Q: What does r²SCAN give for the Mössbauer signal from 121Sb nuclei in Zr₅Ga₂Sb₂ (Cmce, no. 64)?
A: The Sb isomer shift δ (vs. InSb) is 1.59 mm/s, the quadrupole coupling eQV_zz at the Sb site is -2.90 mm/s, the electric field gradient Vzz at Sb is 6.60 ×10²¹ V/m² and the electric field gradient asymmetry η at the antimony nucleus is 0.68.

Task: estimate the r²SCAN result for Fe₃CuAl₄ (P4/mmm, no. 123).
Answer: Fe 3d electron count per atom (filled states) 7.0, band center ε_3d − EF of occupied Fe states -2.32 eV, Cu 3d electron count per atom (filled states) 9.7, band center ε_3d − EF of occupied Cu states -4.22 eV, Al 3p electron count per atom (filled states) 2.4 and band center ε_3p − EF of occupied Al states -4.33 eV